Simulation summary

Crystal & Symmetry & System & Theory & Remark & Result \\
\hline
OH-covered monoclinic HfO$_2$($\bar{1}$11) (2.3 terminal OH nm⁻², 2.3 bridging OH nm⁻²) & - & band of the Hf-O stretch of O bonded to Hf and Mo (mixed with the antisymmetric Hf-O stretch of O bonded to three Hf and Mo; Mo-O stretch of O bonded to three Hf and Mo; one mode per cell) at the reacting site after the step O-H* + MoO2Cl2 → O-MoO2Cl* + HCl, cell area 1.3 nm² & rev-vdW-DF2 & the product may have lower forms & average bond length for the stretching mode 2.214 Å \\
a-Ga-Zn-O (Ga:Zn = 2:1) containing an O_i defect & - & average over sites & HSE06 hybrid DFT & a learned potential made the glass; not checked against measurements; a lower hop is often missed & lowest single-hop barrier (charge -2, the spare oxide ion moves on) 0.98 eV \\
P on Si's site with added H near the interface of SiO2 on Si0.75Ge0.25(001) strained to Si & - & at a depth of 3.5 Å in the Si$_{0.75}$Ge$_{0.25}$ from interface 1 & HSE06 hybrid DFT & one site in one model; a metastable level; the passivant doesn't stay bonded at the defect; this method missed its lab check & defect transition level (+2/+1) above E$_V$ of Si$_{0.75}$Ge$_{0.25}$ 0.24 eV \\
Ge(100)-(2×1), with one H on each dimer atom, after replacing 0.8 H per nm² by Cl & - & 1.28 nm² cell & r²SCAN+rVV10 & - & no. of broken back bonds (whole cell) 0 \\
GaP & F-43m & interstitial Zn at the Ga core of the Lomer edge dislocation, Burgers vector 1/2⟨110⟩, line along ⟨110⟩, glide plane (001), core structure: 5/7 ring, one defect per 15.4 Å of line & HSE06 on r²SCAN geometries & the same calculation in r2SCAN missed its lab check in Si; may be much too strong, as the cell's other dislocations add to the shear; the crystal between the cell's cores is strongly sheared & E$_b$ to the dislocation (E$_b$ > 0 attractive), E$_F$ at midgap, q$_{core}$ = 0, q$_{bulk}$ = +2 1.88 eV; defect–dislocation binding energy for q = +2, positive for attraction 1.77 eV; defect–dislocation binding energy for q = 0, positive for attraction 2.17 eV \\
glassy In$_2$O$_3$ & - & O atom (bonded to 4 In; 3.89 Å from the defect) at interstitial H (charge +1; as a hydroxyl; nearest metals In at 2.6 Å, In at 2.6 Å, In at 2.6 Å, In at 2.7 Å and In at 2.8 Å) & r2SCAN meta-GGA & not checked against measurements; a learned potential made the glass; without the cell's charged background, about 0.2 eV higher per unit of positive charge; with the core hole its sign may differ & initial-state oxygen 1s core-electron binding energy minus its mean value in the film without defects -0.09 eV; initial-state O 1s core-level binding energy shift relative to the same atom in the defect-free structure 0.08 eV \\
Al_1 on Rh(111) & - & - & RPBE & the same calculation in r2SCAN+rVV10 missed its lab check on metal adatoms & adsorption energy relative to the free atom (negative = bound) -3.955 eV \\
amorphous Si3N4 with 4.3 NH2 and 4.3 NH per nm² & - & reaction N-H* + Hf(NMe2)4 → N-Hf(NMe2)3* + HNMe2 (first ligand exchange), 1.16 nm² cell & r²SCAN+rVV10 & this method missed its lab check on barriers; its edge-sharing tetrahedra may be unusually reactive; one patch of a glass that a learned potential made; the path ends above the lowest product, and the step's own rise may be far lower & max(E$_j$ − E$_i$) over all states i and later states j of the reaction path, including the desorbed state 0.70 eV \\
zinc-blende GaAs & F-43m & O on As's site next to Si on As's site, charge 0, Cs symmetry, local vibrational mode: the 3rd highest of 6 & r2SCAN meta-GGA & - & fraction of the mode's kinetic energy localized on the defect's O atom 0.91; fractional contribution to the mode kinetic energy from a Ga neighbour 2.02 Å away from the O of the defect 0.03; angle between ⟨111⟩ and the displacement of the defect O atom 19 deg \\
the second transition state in the aqueous oxidation of the Si-H bond of Si(OH)-H on an edge of a ten-atom cage cut from silicon and capped with H, as on a (100) face (a cluster model of silicon) by H2O2 with F⁻ & - & 3 further explicit waters, etchant at 1 mol/L, its parts already together, multistep oxidation; at this point: H-O forms, Si-H breaks, O-O breaks and H transfer & ωB97M-V/SMD//B3LYP-D4 & - & Wiberg index of the scissile Si–H bond to the leaving group 0.55; intrinsic atomic orbital partial charge on the central silicon atom 0.91 e; IAO atomic charge on the departing H atom -0.17 e \\
gaseous Cr(C6H6)(CO)2 & - & name: (benzene)dicarbonylchromium & ωB97M-V//ωB97X-D3(BJ) & a ground state's spin is unsure & relative electronic energy of the singlet (triplet = 0) 0.12 eV \\
gas-phase dissociative ionization e⁻ + W(CO)$_4$(py) → W(CO)$_4$ + pyridine⁺ + 2 e⁻ & - & py: pyridine & r²SCAN-D4//ωB97X-D3(BJ) & not checked against measurements & thermochemical threshold at 0 K 10.63 eV \\
a 2-atom Nb cluster on bare InP(110) & - & lowest form found, including any reaction with the surface & DFT (PBEsol) & the same calculation in r2SCAN+rVV10 missed its lab check; may include a change of the surface itself; an atom lies within the surface; the lowest form lies wholly beneath the top layer; it reacts with the surface, and a lower structure may well be missing & energy gain per atom on clustering of isolated adatoms (positive if clustering is favorable) 0.59 eV \\
gas-phase oxidative addition NbCp(CO)3 + CH4 → NbH(CH3)Cp(CO)3 & - & - & transition-state theory with Eckart tunneling on ωB97M-V//ωB97X-D3(BJ) & this method missed its lab check on rates; part of the path wasn't followed, so the barrier may be higher; may be far slower at low pressure & log10(k$_∞$/k$_{coll}$) at 100 °C -13.4; log10(k$_∞$/k$_{coll}$) at 200 °C -11.4; log10(k$_∞$/k$_{coll}$) at 300 °C -10.0; log10(k$_∞$/k$_{coll}$) at 400 °C -9.0 \\
GaP (space group F-43m) doped with 7.7×10²⁰ cm⁻³ Ge occupying 3.12% of the P sublattice & - & neutral dopants in a periodic supercell, undoped r2SCAN lattice parameters & r2SCAN meta-GGA & not checked against measurements & difference in Fermi level depth in the valence band (with SOC minus without, undoped host, rigid bands, equal hole count) 0.026 eV \\
MgZnSe2 & P-4m2 & Re on Zn's site, an ordered alloy & G₀W₀@r²SCAN + r²SCAN+rVV10 relaxation energies & spin-orbit coupling matters here, and is left out; less sure for a partly filled d or f shell; the host's gap may be too narrow; not converged with the cell's size; not checked against measurements & trap level E$_t$ − E$_v$ (2+/1+) 1.29 eV \\
a regular Ge-Ge bond with added H near the interface of GeO2 on Ge(001) (model 2) & - & 0.0 Å into the Ge from interface 1 & HISS & one site in one model; shallow levels aren't counted; the passivant doesn't stay bonded at the defect & stable charge state throughout the Ge band gap 1 e \\
ScAl & #221 & vacancy-mediated Ca diffusion, Sc-site substitutional–vacancy pair, vacancy also on the Sc site & PBEsol on r²SCAN geometries & the same calculation in r2SCAN missed its lab check; the whole cell distorts, so it may depend on the cell's size; an upper bound & activation energy of diffusion at a fixed vacancy concentration 1.69 eV \\
conversion of Rh(acac)(CO) to RhH(acac)F(CO) by vapor-phase oxidative addition of HF & - & acac: acetylacetonate & ωB97X-D3(BJ) & a species has a lower, rearranged form & ΔS$_{rxn}$ at 298 K and 1 bar -140.5 J/(mol K); ΣZPE(products) − ΣZPE(reactants) 4.4 kJ mol⁻¹ \\
amorphous InGaZnO_x (In/Ga/Zn molar ratio 10/1/1) & - & In atom (bonded to 6 O at 2.07 to 2.48 Å) (the higher in coupling of 2 such), quenched sample no. 6, free of defects & r2SCAN meta-GGA & such values missed their lab check, which had only other elements; a learned potential made the glass; the sign means little, as η is near 1 & quadrupole coupling constant C_Q of ¹¹⁵In 196 MHz; η$_Q$ 0.97 \\
diamond(100)-(2×1), with one H on each dimer atom & - & etch step (*C)2(*CH)CH + H2O(g) → (*C)(*CH)CH(OH) + *CH (H2O breaking the C-C back bond), 1.01 nm² cell & RPBE//r²SCAN+rVV10 & r2SCAN+rVV10 missed its lab check on barriers & barrier height ΔE‡ above the adsorbed pre-reaction complex 5.27 eV; TS energy relative to isolated reactants 5.33 eV; ΔE‡_rev 1.24 eV; overall E$_a$ (max. rise from any state to a later state) 5.33 eV \\
Ni$_3$Si & #221 & vacancy-mediated Ga diffusion, Ni-site substitutional–vacancy pair, vacancy also on the Ni site & r2SCAN meta-GGA & this method missed its lab check; an upper bound & activation energy of diffusion at a fixed vacancy concentration 0.89 eV \\
YAG (Y$_3$Al$_5$O$_{12}$) & - & Co$_{Y}$ & DD-RSH-CAM & less sure for a partly filled d or f shell; the host's gap may be too wide; this method missed its lab check & trap level E$_t$ − E$_v$ (1+/0) 2.17 eV; donor ionization energy (1+/0) 5.91 eV; acceptor ionization energy (0/1-) 2.76 eV; trap depth E$_c$ − E$_t$ (0/1-) 5.32 eV \\
amorphous Si$_2$N$_2$O surface with 1.7 NH$_2$/nm², 3.4 OH/nm² and 3.4 NH/nm² & - & etch step (*NH)2(*O)SiF + HCl(g) → (*NH)2SiClF + *OH (HCl breaking the Si-O back bond), initial-state bond distances at the Si site: 1.59 Å to F, 1.64 Å to O, 1.69 and 1.71 Å to N, with the 1.64 Å bond breaking, surface cell of 1.18 nm² & rev-vdW-DF2//r²SCAN+rVV10 & not checked against measurements; its edge-sharing tetrahedra may be unusually reactive; one patch of a glass that a learned potential made; one site of one small amorphous model; the surface is metastable, as it has a lower form & reaction energy ΔE$_r$ (product relative to isolated reactants) -0.15 eV \\
CaF2 & Fm-3m & interstitial F, net spin 1 μB at charge 0 and 0 μB at charge -1 & DD-r²SCAN & - & mass-weighted structural difference ΔQ = (Σ m$_i$ ΔR_i²)^½ between charge states 0 and -1 3.22 amu^½ Å; largest single-atom relaxation between charge states 0 and -1 0.25 Å \\
amorphous In-Ga-Zn oxide (In:Ga:Zn = 2:1:3) & - & Zn atom (bonded to 4 O; 3.07 Å from the defect) at an O vacancy holding one H (charge +1; as H on metal; the missing O was bonded to 1 In, 1 Ga and 1 Zn; nearest metals Zn at 1.9 Å, In at 2.2 Å, In at 3.0 Å, Zn at 3.1 Å and Zn at 3.1 Å) & LAK on r²SCAN geometries & such values missed their lab check; a learned potential made the glass; includes a lasting rearrangement of the glass; the sign means little, as η is near 1 & ⁶⁷Zn quadrupole coupling C_Q (eQV_zz/h) -19.5 MHz \\
carbon on the oxygen site with added hydrogen near the interface of a-SiO$_2$ on a-InGaZnO$_4$ & - & 6.4 Å from interface 2 on the amorphous InGaZnO$_4$ side & HSE06 hybrid DFT & one site in one model; one charge is only metastable; includes a wider rearrangement of the stack; an unsure charge correction; its depth differs with its charge; this method missed its lab check & thermodynamic charge-state transition energy (+7/+6) measured from the valence band top of amorphous InGaZnO$_4$ 5.04 eV; thermodynamic charge-state transition energy (+5/+4) measured from the valence band top of amorphous InGaZnO$_4$ 4.65 eV \\
wurtzite GaN & P63mc & Zn on Ga's site next to a vacancy of Ga, charge -1, spin 3/2, about C1 symmetry, nucleus: N with 2 Ga at 1.90 Å and 1 Zn at 1.97 Å, with the most spin & DD-PBE0 on HSE06 geometries & - & ¹⁴N isotropic hyperfine coupling constant 10.9 MHz; ¹⁴N anisotropic hyperfine constant b (A∥ = a + 2b) 12.3 MHz; ¹⁴N quadrupole coupling constant e²qQ/h 4.24 MHz; spin density integrated over the atom's Voronoi cell 0.819 electrons \\
low-cristobalite SiO$_2$(101) (single-silanol coverage: 4.9 nm⁻²) & - & those unreacted O-H bonds that were held in place (5 per cell) around the step O-H* + Hf(MeCp)2Me(OMe) → O-Hf(MeCp)2(OMe)* + CH4, cell area 1.6 nm² & finite-field PBEsol & not checked against measurements; another conformer than in r2SCAN+rVV10; each bond is taken as a local mode & summed IR stretch intensity (before the step, E ⊥ surface) 35 km/mol \\
LiF & #225 & mode I cleavage on (111), cleaved between atomic layers 1.15 Å apart, one surface Li-terminated and the other F-terminated & PBEsol on rescaled r²SCAN geometries & not checked against measurements; may be of another magnetic state & critical stress σ$_c$ for rigid cleavage, estimated at the r²SCAN peak-stress opening 43.9 GPa \\
alpha-Al2O3 & R-3c & Hf on Al's site next to La on Al's site, charge +2, spin 1/2, about C1 symmetry, nucleus: La with 11 O at 2.13 to 3.06 Å, part of the defect, 4.13 Å from the atom with the most spin & HSE06 hybrid DFT & the isotropic part lacks core polarization & smallest-magnitude principal value of the ¹³⁹La hyperfine tensor -2.70 MHz; intermediate-magnitude principal value of the HFC tensor A(¹³⁹La) -3.31 MHz; principal ¹³⁹La hyperfine coupling of largest magnitude 141 MHz \\
2-atom Fe cluster on H-passivated Si(111) with one H per surface Si atom & - & minimum-energy geometry found, adsorbate–surface reaction allowed & DFT (PBEsol) & the same calculation in r2SCAN+rVV10 missed its lab check; an atom lies within the surface; the lowest form lies wholly beneath the top layer; it reacts with the surface, and a lower structure may well be missing & energy gain per atom on clustering of isolated adatoms (positive if clustering is favorable) 0.09 eV; E$_f$/atom, referenced to the bulk metal 1.21 eV; mean adsorption energy per atom relative to free atoms (positive = exothermic) 4.44 eV \\